Calculated properties

Calculations on Pb₂PdO₃ (Immm) with GGA-PBEsol yield a bulk modulus of 107 GPa. With r2SCAN+D3(BJ)-ATM+SOC, we obtain for C5H3ClN2O2 (P1) (at 4 GPa) a reciprocal of the direction-averaged inverse hole effective mass of 4.249 m_0. Calculations on ordered Ta₂Se₀.₂₅S₀.₇₅ (I4mm) (under 12 GPa) with r2SCAN+rVV10 (remark: doubtful) yield a refractive index at 193 nm of 2.342. With r²SCAN, we obtain for NaCu₂VTe₄ (P4̄2m) a heat of formation of -0.4 eV atom⁻¹.